DFT-PBEsol run on 5-atom Pt cluster on bare β-Si₃N₄(0001), most favorable adsorption geometry found, cluster unreacted with the surface (remark: the same calculation in r2SCAN+rVV10 missed its lab check; the surface is metastable, as it has a lower form) finished: island binding energy per atom with respect to well-separated adatoms (> 0 if bound) = -0.12 eV, energy to remove one atom from the cluster as an isolated adatom = -0.30 eV, energy per metal atom referenced to the bulk phase of the metal = 0.45 eV, energy to split into supported clusters of 3 and 2 atoms = -0.95 eV